{"formula": "Rb2SrMgBr6", "sg": "P21/c", "xc": "r2SCAN+rVV10 shifted to the HSE06 gap", "lowest photon energy with direct absorption coefficient α_dir ≥ 1 μm⁻¹ [eV]": 5.66, "calculated absorption onset relative to the band gap [eV]": 0.11, "lowest photon energy with direct absorption coefficient α_dir ≥ 10 μm⁻¹ [eV]": 6.34, "direct contribution to the absorption coefficient at 589 nm [per μm]": 0.00, "photovoltaic efficiency limit of a 0.5 μm film from direct optical transitions [%]": 0.0}
{"formula": "Mn(C3H6O)2(SCN)2", "sg": "P-1, triclinic", "xc": "r2SCAN+rVV10 shifted to the HSE06 gap", "lowest photon energy with direct absorption coefficient α_dir ≥ 1 μm⁻¹ [eV]": 4.03, "calculated absorption onset relative to the band gap [eV]": 0.15, "lowest photon energy with direct absorption coefficient α_dir ≥ 10 μm⁻¹ [eV]": 4.18, "direct contribution to the absorption coefficient at 589 nm [per μm]": 0.00, "photovoltaic efficiency limit of a 0.5 μm film from direct optical transitions [%]": 0.0}
{"formula": "BiC2LiO6", "sg": "R-3, rhombohedral", "xc": "r2SCAN shifted to the HSE06 gap", "lowest photon energy with direct absorption coefficient α_dir ≥ 1 μm⁻¹ [eV]": 5.35, "calculated absorption onset relative to the band gap [eV]": 0.18, "lowest photon energy with direct absorption coefficient α_dir ≥ 10 μm⁻¹ [eV]": 5.36, "direct contribution to the absorption coefficient at 589 nm [per μm]": 0.00, "photovoltaic efficiency limit of a 0.5 μm film from direct optical transitions [%]": 0.0}
{"formula": "C17H11CoN3O4", "sg": "Pc, monoclinic", "xc": "r2SCAN+rVV10 shifted to the HSE06 gap", "lowest photon energy with direct absorption coefficient α_dir ≥ 1 μm⁻¹ [eV]": 3.32, "calculated absorption onset relative to the band gap [eV]": 0.03, "lowest photon energy with direct absorption coefficient α_dir ≥ 10 μm⁻¹ [eV]": 4.07, "direct contribution to the absorption coefficient at 589 nm [per μm]": 0.00, "photovoltaic efficiency limit of a 0.5 μm film from direct optical transitions [%]": 1.9}
{"formula": "CeLa3Na4Se8", "sg": "R-3m, rhombohedral", "xc": "r2SCAN+rVV10 shifted to the HSE06 gap", "lowest photon energy with direct absorption coefficient α_dir ≥ 1 μm⁻¹ [eV]": 4.56, "calculated absorption onset relative to the band gap [eV]": 1.74, "lowest photon energy with direct absorption coefficient α_dir ≥ 10 μm⁻¹ [eV]": 4.83, "direct contribution to the absorption coefficient at 589 nm [per μm]": 0.00, "photovoltaic efficiency limit of a 0.5 μm film from direct optical transitions [%]": 1.9}
{"formula": "ordered CsI0.75Cl0.25", "sg": "Cmmm, orthorhombic", "xc": "r2SCAN+rVV10 shifted to the HSE06 gap", "lowest photon energy with direct absorption coefficient α_dir ≥ 1 μm⁻¹ [eV]": 5.02, "calculated absorption onset relative to the band gap [eV]": 0.11, "lowest photon energy with direct absorption coefficient α_dir ≥ 10 μm⁻¹ [eV]": 5.48, "direct contribution to the absorption coefficient at 589 nm [per μm]": 0.00, "photovoltaic efficiency limit of a 0.5 μm film from direct optical transitions [%]": 0.0}
{"formula": "K2LiVO4", "sg": "C2/m", "xc": "r2SCAN shifted to the HSE06 gap", "lowest photon energy with direct absorption coefficient α_dir ≥ 1 μm⁻¹ [eV]": 5.73, "calculated absorption onset relative to the band gap [eV]": 0.08, "lowest photon energy with direct absorption coefficient α_dir ≥ 10 μm⁻¹ [eV]": 5.79, "direct contribution to the absorption coefficient at 589 nm [per μm]": 0.00, "photovoltaic efficiency limit of a 0.5 μm film from direct optical transitions [%]": 0.0}
{"formula": "C6H16F6N2OTi", "sg": "P-1, triclinic", "xc": "r2SCAN+rVV10 shifted to the HSE06 gap", "lowest photon energy with direct absorption coefficient α_dir ≥ 1 μm⁻¹ [eV]": 6.20, "calculated absorption onset relative to the band gap [eV]": 0.01, "lowest photon energy with direct absorption coefficient α_dir ≥ 10 μm⁻¹ [eV]": 7.09, "direct contribution to the absorption coefficient at 589 nm [per μm]": 0.00, "photovoltaic efficiency limit of a 0.5 μm film from direct optical transitions [%]": 0.0}
{"formula": "C12H10CoN8", "sg": "P-1, triclinic", "xc": "r2SCAN+rVV10 shifted to the HSE06 gap", "lowest photon energy with direct absorption coefficient α_dir ≥ 1 μm⁻¹ [eV]": 2.82, "calculated absorption onset relative to the band gap [eV]": 0.05, "lowest photon energy with direct absorption coefficient α_dir ≥ 10 μm⁻¹ [eV]": 3.77, "direct contribution to the absorption coefficient at 589 nm [per μm]": 0.00, "photovoltaic efficiency limit of a 0.5 μm film from direct optical transitions [%]": 4.9}
{"formula": "C13H19N3O2", "sg": "P2_1, monoclinic", "xc": "r2SCAN+rVV10 shifted to the HSE06 gap", "lowest photon energy with direct absorption coefficient α_dir ≥ 1 μm⁻¹ [eV]": 4.90, "calculated absorption onset relative to the band gap [eV]": 0.05, "lowest photon energy with direct absorption coefficient α_dir ≥ 10 μm⁻¹ [eV]": 4.90, "direct contribution to the absorption coefficient at 589 nm [per μm]": 0.00, "photovoltaic efficiency limit of a 0.5 μm film from direct optical transitions [%]": 0.0}
{"formula": "AgAlBrCl3", "sg": "P1, triclinic", "xc": "r2SCAN+rVV10 shifted to the HSE06 gap", "lowest photon energy with direct absorption coefficient α_dir ≥ 1 μm⁻¹ [eV]": 5.16, "calculated absorption onset relative to the band gap [eV]": 0.29, "lowest photon energy with direct absorption coefficient α_dir ≥ 10 μm⁻¹ [eV]": 6.21, "direct contribution to the absorption coefficient at 589 nm [per μm]": 0.00, "photovoltaic efficiency limit of a 0.5 μm film from direct optical transitions [%]": 0.0}
{"formula": "C2K2O6Pd", "sg": "C2/m, monoclinic", "xc": "r2SCAN shifted to the HSE06 gap", "lowest photon energy with direct absorption coefficient α_dir ≥ 1 μm⁻¹ [eV]": 3.62, "calculated absorption onset relative to the band gap [eV]": 0.88, "lowest photon energy with direct absorption coefficient α_dir ≥ 10 μm⁻¹ [eV]": 5.13, "direct contribution to the absorption coefficient at 589 nm [per μm]": 0.00, "photovoltaic efficiency limit of a 0.5 μm film from direct optical transitions [%]": 1.5}
{"formula": "AgCl3HRb", "sg": "C2/m, monoclinic", "xc": "r2SCAN+rVV10 shifted to the HSE06 gap", "lowest photon energy with direct absorption coefficient α_dir ≥ 1 μm⁻¹ [eV]": 4.58, "calculated absorption onset relative to the band gap [eV]": 0.27, "lowest photon energy with direct absorption coefficient α_dir ≥ 10 μm⁻¹ [eV]": 4.87, "direct contribution to the absorption coefficient at 589 nm [per μm]": 0.00, "photovoltaic efficiency limit of a 0.5 μm film from direct optical transitions [%]": 0.0}
{"formula": "Pd(NH3)4Cl2·4NH3", "sg": "P2_1/c, monoclinic", "xc": "r2SCAN+rVV10 shifted to the HSE06 gap", "lowest photon energy with direct absorption coefficient α_dir ≥ 1 μm⁻¹ [eV]": 5.82, "calculated absorption onset relative to the band gap [eV]": 0.53, "lowest photon energy with direct absorption coefficient α_dir ≥ 10 μm⁻¹ [eV]": 6.39, "direct contribution to the absorption coefficient at 589 nm [per μm]": 0.00, "photovoltaic efficiency limit of a 0.5 μm film from direct optical transitions [%]": 0.0}
{"formula": "PbBiF5", "sg": "P1", "xc": "r2SCAN shifted to the HSE06 gap", "lowest photon energy with direct absorption coefficient α_dir ≥ 1 μm⁻¹ [eV]": 5.97, "calculated absorption onset relative to the band gap [eV]": 0.23, "lowest photon energy with direct absorption coefficient α_dir ≥ 10 μm⁻¹ [eV]": 6.39, "direct contribution to the absorption coefficient at 589 nm [per μm]": 0.00, "photovoltaic efficiency limit of a 0.5 μm film from direct optical transitions [%]": 0.0}
{"formula": "Cl6DyKMg", "sg": "P-31c, trigonal", "xc": "r2SCAN+rVV10 shifted to the HSE06 gap", "remark": "4f levels left out", "lowest photon energy with direct absorption coefficient α_dir ≥ 1 μm⁻¹ [eV]": 6.84, "calculated absorption onset relative to the band gap [eV]": 0.08, "lowest photon energy with direct absorption coefficient α_dir ≥ 10 μm⁻¹ [eV]": 6.94, "direct contribution to the absorption coefficient at 589 nm [per μm]": 0.00, "photovoltaic efficiency limit of a 0.5 μm film from direct optical transitions [%]": 0.0}